First-principles data

a mean-field microkinetic model on rev-vdW-DF2 (worse than guessing on published processes) gives thermal ALD of Mo on Mo(110) using CpMo(CO)3H followed by H₂ (doses: 10 Pa for 2 s then 100 Pa for 10 s, with 5 s purges) (remark: this model missed its lab check; the model has no sink for the precursor's carbon, so any that stays limits growth; no growth of Mo, with solid MoC favoured; that may be false, as this functional puts deposition too far uphill) a net per-cycle Mo growth at 200 °C of 0.00 atoms/nm² and a net per-cycle Mo growth at 300 °C of 0.011 atoms/nm².
GGA-PBEsol gives perovskite SrTiO3 ((111) film at -0.5% biaxial strain, space group P1, pseudocubic axes a ≤ b ≤ c) (remark: not checked against measurements; functionals disagree on whether it's polar; the cell is polar, so this may be a frozen ferroelectric's response; its symmetry isn't settled; omits the quantum motion that keeps real SrTiO3 non-polar) an ionic contribution to the polarization based on formal charges of 9.3 μC cm⁻².
transition-state theory on r²SCAN+rVV10 gives the reaction O-[C6H11]* + Hf(NMe2)4 → O-Hf(NMe2)3* + [C6H11]NMe2 (Hf(NMe2)4 = tetrakis(dimethylamido)hafnium) at a full inhibitor layer of 3-hexyne (bound by hexyne + H* → C6H11*; 2.7 per nm²) on amorphous TiO₂ with 4.1 OH per 100 Å² of surface (1.46 nm² surface unit cell, gas-phase pressure of 10 Pa) (remark: not checked against measurements; one patch of a glass that a learned potential made; with estimated vibrations) a base-10 logarithm of the per-site net rate in s⁻¹ at 150 °C, assuming no competing reactions of -9.0, a base-10 logarithm of the per-site net rate in s⁻¹ at 250 °C, assuming no competing reactions of -8.5 and a base-10 logarithm of the per-site net rate in s⁻¹ at 350 °C, assuming no competing reactions of -8.1.
transition-state theory on optB88-vdW//r²SCAN+rVV10 gives the reaction Ru(tmm)(CO)3 → Ru(tmm)(CO)2* + CO (Ru(tmm)(CO)3 = tricarbonyl(trimethylenemethane)ruthenium) at a full inhibitor layer of trimethoxy(propyl)silane (bound by Si(nPr)(OMe)3 + H* → SiC5H13O2* + CH4O; 2.3 per nm²), less one molecule per cell, on hydroxylated monoclinic ZrO2(-111), with 4.5 bridging OH per nm² (1.33 nm² cell, gas at 10 Pa) (remark: not checked against measurements; with estimated vibrations) an Arrhenius activation energy E_a with the adsorbed state as initial state, T = 250 °C of 1.85 eV, a decadic logarithm of the rate coefficient in s⁻¹ for reaction out of the adsorbed state at 250 °C of -4.7 and a log10 of the probability of reaction per gas-surface collision at 250 °C of -11.4.
r²SCAN with semicore states predicts that an O atom (bonded to 3 In and 1 Zn at 2.08 to 2.21 Å) in InGaZnO₄ in the amorphous state (melt-quench model no. 5, without defects) (remark: such values missed their lab check; a learned potential made the glass) has a ¹⁷O NMR quadrupolar coupling parameter C_Q of 3.22 MHz.
LDA on rescaled PBEsol geometries predicts that the close-packed step with a triangular microfacet (type B) between (111) terraces of cubic Rh (Fm3̄m, no. 225) (unreconstructed, monatomic step, from vicinal (775), terrace width 14.6 Å) (remark: the same calculation in r2SCAN+rVV10 missed its lab check) has a ledge formation energy per edge repeat unit of 553 meV and a step line energy of 208.2 meV/Å.
r²SCAN + transition-state theory with r²SCAN vibrations gives the Si adatom on the Y-terminated (010) surface of CrB-type YSi (lowest-energy termination, no surface reconstruction) (remark: this method missed its lab check on pure metals' adatoms; this ideal face wouldn't be stable in equilibrium) a decimal logarithm of the defect diffusivity in cm²/s for surface migration along [001] at 300 °C of -15.1.
DD-RSH-CAM predicts that a phosphorus substitutional on gallium in monoclinic GaAl₇N₈ (Cm, no. 8) (atomically ordered alloy) has a d_min(P–N), q = +2 of 1.68 Å, a P off-site displacement, q = +2 of 0.00 Å, a d_min(P–N), q = 0 of 1.76 Å and a P off-site displacement, q = 0 of 0.09 Å.
r²SCAN+rVV10 gives a shorted capacitor of wurtzite Al0.67Sc0.33N (0001) between SrO-ended SrMoO3(001) electrodes (8 cation planes thick, ordered alloy with zigzag chains of the rarer cation, cubic perovskite SrMoO3 strained to fit the film, abrupt single-domain model) (remark: not checked against measurements; an electrode reconstructed) a relative change in out-of-plane lattice spacing from bulk to film center at the same in-plane lattice of -2.0 %.
transition-state theory on ωB97M-V//r²SCAN+rVV10 gives the reaction Mo(cht)(CO)3 → Mo(cht)(CO)2* + CO (Mo(cht)(CO)3 = tricarbonyl(cycloheptatriene)molybdenum) at a full inhibitor layer of acetylacetone (enol) (bound by Hacac + OH* → C5H7O2* + H2O; 3.6 per nm²) on amorphous Al₂O₃ with 7.2 OH per 100 Å² of surface (1.11 nm² surface unit cell, gas-phase pressure of 10 Pa) (remark: not checked against measurements; a surface atom is drawn up, over an unknown barrier; an unconfirmed saddle; one patch of a glass that a learned potential made; the slab has a lower form; with estimated vibrations) a decadic logarithm of the rate coefficient in s⁻¹ for reaction out of the adsorbed state at 250 °C of -12.1.
ωB97X-D3(BJ) gives the product complex of the gas-phase reaction Hf(CH3)2Cp2 + Si(O)(OSiH3)3 → Hf(CH2)(CH3)Cp2 + Si(OH)(OSiH3)3 (doublet; second reactant: a molecular model of a non-bridging oxygen, which is an Si-O radical; surface modeled: silica) a scissile C–H bond distance of 2.02 Å, a Mayer bond order of the C–H bond broken in the reaction of 0.19, an oxygen–hydrogen distance for the bond that the reaction forms of 0.98 Å and an O–H Mayer BO (bond made in the reaction) of 0.84.
PBE0-D3(BJ) predicts that the gas-phase reaction InH(NMe2)2 → InH(NMe2) + NMe2 has an In-N bond distance to the departing ligand in the reactant complex of 2.018 Å, a sum of Wiberg-Mayer bond orders to the leaving ligand of 0.92, a relaxed bond stiffness (inverse compliance) of the bond being cleaved of 289 N/m, a net Bader charge on the leaving group in the reactant of -0.54 e and a D_e to unrelaxed fragments of 246 kJ/mol.
r²SCAN gives an interstitial hydrogen atom in diamond cubic Si (global-minimum configuration found for each charge state) a min eig(P_ij), elastic dipole tensor, q = +1, E_F − E_VBM = 0 (positive for expansion) of 4.1 eV, a middle eigenvalue of the elastic dipole tensor, charge state +1, E_F at the valence band maximum (positive for lattice expansion) of 4.1 eV and a most positive principal value of the elastic dipole tensor for charge state +1, Fermi level pinned at the VBM (positive for an expansive defect) of 8.6 eV.
RPBE//r²SCAN+rVV10 predicts that the reaction In* + 3 HCl(g) + PEt3(g) → In vacancy holding 3 H + InCl3(PEt3)(g) at a top In atom (originally bonded to 5 O) on bare bixbyite-type In₂O₃(111) (1.78 nm² surface cell) (remark: not checked against measurements; the last uptake includes an O atom's return to its site) has an overall energy of reaction per atom etched of -2.68 eV.
CCSD(T)//PBE0-D3(BJ) predicts that the gas-phase reaction AlI → Al + I (remark: not checked against measurements) has a ΔH_298K of reaction of 351.4 kJ/mol.
r²SCAN+rVV10//rev-vdW-DF2 predicts that an adlayer of CH2CHCH2 on Si-terminated CoSi2(111) (1.12 nm² cell) (remark: not checked against measurements; the surface itself rearranges; a forced packing, past saturation) has an integral formation energy per adsorbate at 9.0 nm⁻², CH₄(g)/H₂(g) references of 3.97 eV.
ωB97X-D3(BJ) gives the gas-phase oxidative addition MoHCp(CO)2 + SiH4 → MoH2(SiH3)Cp(CO)2 (remark: the bond is only partly broken in the product) a silicon–hydrogen distance across the broken bond in the product of 1.92 Å, a Mayer bond order of the broken Si-H bond in the product of 0.25, a r(Mo–Si) for the bond formed in the product of 2.53 Å, a Mo–Si Mayer bond order in the product (new bond) of 0.74, a r(Mo–H) for the bond formed in the product of 1.71 Å and a Mo–H Mayer bond order in the product (new bond) of 0.60.
HSE gives N on O's site next to a vacancy of O in wurtzite ZnO (P63mc) (in its lowest form at each charge) (remark: not checked against measurements) a relaxation volume ΔV_rel of the +1 charge state, Fermi energy at the valence band edge of 12.6 Å³, an Ω_rel for q = +1 with E_F at the conduction-band minimum of 15.2 Å³, a sensitivity of the defect formation energy to biaxial tensile strain in the (001) plane, charge state +1, electron chemical potential at the VBM of -156 meV/%, a strain derivative of the defect formation energy for uniaxial stress along [100] (tensile strain positive), charge state +1, E_F at the VBM, minimum over defect orientations of -47 meV/% and an upper limit over orientations of the formation energy vs. tensile strain slope, uniaxial stress along [100], charge +1, Fermi energy at the valence band edge of -38 meV/%.
GGA-PBEsol gives the band of the Al-N stretch of NH2 bonded to Al (mixed with the motion of the slab's own bonds; the higher in wavenumber of 2 such; one mode per cell) on AlN(0001), with NH2 on three in four of the top Al atoms and NH3 on the rest (1.0 nm² cell) (remark: not checked against measurements; the slab has an unscreened polarization field; less sure, as it couples to atoms that were held; rough, from few k-points) an in-plane infrared intensity I_x + I_y per cell of 0.0 km/mol.
HSE06 (relaxed in HSE06) gives one added water molecule (whole or as two hydroxyls) in amorphous In-Zn oxide (In:Zn = 1:2) (at a site beside a void where it rests at charge 0 as two hydroxyls, with O bonded to Zn at 2.02 Å, In at 2.15 Å, In at 2.26 Å, and O bonded to Zn at 2.01 Å, Zn at 2.04 Å, In at 2.16 Å, Fermi level at the conduction band minimum, against water vapour) (remark: a learned potential made the glass; not checked against measurements, and a related check on crystals missed; without dispersion; one site in one model) an E_form, charge state 0 of -0.81 eV.
ωB97M-V//ωB97X-D3(BJ) predicts that OCH₂CF₃⁻ loss from HfCl₃(OCH₂CF₃)⁻ to form HfCl₃ in the gas phase (remark: not checked against measurements) has an energy of dissociation at 0 K of 3.87 eV.
rev-vdW-DF2 predicts that SiBr2I2 adsorbed on Si-terminated Mo3Si(110) (remark: this method missed its lab check on binding energies) has a harmonic Gibbs free energy of adsorption at 10 Pa and 200 °C of -0.95 eV, a harmonic Gibbs free energy of adsorption at 10 Pa and 300 °C of -0.67 eV and a harmonic Gibbs free energy of adsorption at 10 Pa and 400 °C of -0.40 eV.
r²SCAN+rVV10 gives the band of the Si-O stretch of OH bonded to Si (mixed with the motion of the slab's own bonds; the higher in wavenumber of 2 such; 2 modes per cell) at the reacting site after the step O-H* + SiMe2(NMe2)2 → O-SiMe(NMe2)2* + CH4 on SiO₂ (amorphous, surface OH: 4.1 nm⁻²) (cell area 1.5 nm²) (remark: not checked against measurements; one small patch, and a learned potential made the glass; the product may have lower forms) a surface-normal component of the infrared intensity per cell of 150 km/mol.
HSE06 on r²SCAN geometries predicts that an O atom (bonded to 3 In; to 4 In without the defect; 3.06 Å from the defect) at an O vacancy holding one H (charge -1; as H on metal; the missing O was bonded to 2 In and 1 Ga; nearest metals In at 2.0 Å, In at 2.0 Å, In at 3.4 Å, In at 3.4 Å and In at 3.5 Å) in amorphous In-Ga oxide (In:Ga = 3:1) (remark: such values missed their lab check; a learned potential made the glass; metals trap two of the electrons, and in HSE06 such forms are almost never as stable as charge +1) has a ¹⁷O NMR quadrupolar coupling parameter C_Q of 4.75 MHz.